Computed values

Crystal & Space group & Theory & Result \\
\hline
C$_{11}$H$_{16}$O$_5$ & P$\bar{1}$, No. 2 & r2SCAN+rVV10 shifted to the HSE06 gap & n(589 nm) at 9° from the b axis 1.57; principal refractive index at 589 nm (axis inclined 43° to c) 1.61; refractive index at 589 nm in a direction 23° from the a axis 1.65 \\
KSO$_3$Cl & P$\bar{3}$m1, No. 164 & r2SCAN shifted to the HSE06 gap & refractive index at 589 nm (E ⊥ c) 1.53; n$_c$(589 nm) 1.63 \\